First-principles data

LuGa₂N₃ (Imm2) was studied in r2SCAN, where its electron effective mass m* equals 0.24 m₀.
MgCdSSe (P3m1) was studied in WC, where its electron effective mass m* equals 0.16 m₀.
Ba2Sr4Se3Te3 (C2/m) was studied in r2SCAN+rVV10 (remark: doubtful), where its electron effective mass m* equals 0.38 m₀.
Li2LaYTe4 (P2/m) was studied in r2SCAN (remark: doubtful), where its electron effective mass m* equals 0.44 m₀.
Within mBEEF, Ba3MgO4 (Pmmm) (remark: doubtful) is found to have an electron effective mass m* of 0.61 m₀.
Within HSE06, Sn₄PbSeTe₄ (Cm) is found to have an electron effective mass m* of 0.14 m₀.
Sn₂PtSe₃S₃ (P1) was studied in r2SCAN, where its electron effective mass m* equals 0.47 m₀.
Within LDA, NaAlP₂Se₃S₃ (P1) is found to have an electron effective mass m* of 0.35 m₀.
MgIn₂HfO₆ (R3) was studied in LDA, where its electron effective mass m* equals 0.32 m₀.
aluminum orthoarsenate (I4₁/amd) was studied in PBEsol, where its electron effective mass m* equals 0.32 m₀.
Within LDA, ScAs₃Te₆ (R3m) is found to have an electron effective mass m* of 0.11 m₀.
Within PBEsol, Li₂PbSe₃ (Imm2) is found to have an electron effective mass m* of 0.27 m₀.
K2Mg2SbBi (P4mm) was studied in HSE06, where its electron effective mass m* equals 0.12 m₀.
Zn₃CdS₂Se₂ (Cm) was studied in vdW-DF2, where its electron effective mass m* equals 0.08 m₀.
Within GLLB-SC, PbGe₂Si₅ (I4̄2m) is found to have an electron effective mass m* of 0.24 m₀.
LiTaNb2O8 (Cm) was studied in PBEsol (remark: doubtful), where its electron effective mass m* equals 1.38 m₀.
magnesium orthogermanate (I4̄2m) was studied in r2SCAN, where its electron effective mass m* equals 0.40 m₀.
Within PBEsol, CaMgC₄ (Cmmm) is found to have an electron effective mass m* of 0.46 m₀.
ZnGePAs (Cc) was studied in LDA, where its electron effective mass m* equals 0.05 m₀.
Within r2SCAN, SrSnP2O8 (C2/m) is found to have an electron effective mass m* of 0.63 m₀.
LiTaRuSi (F4̄3m) was studied in SCAN, where its electron effective mass m* equals 0.33 m₀.
InGaSb2O8 (P-1) was studied in AM05, where its electron effective mass m* equals 0.21 m₀.
Within SCAN, Li₂YLuS₄ (I4̄m2) is found to have an electron effective mass m* of 0.38 m₀.
barium aluminum niobate (Fm3̄m) was studied in SOGGA (remark: doubtful), where its electron effective mass m* equals 0.92 m₀.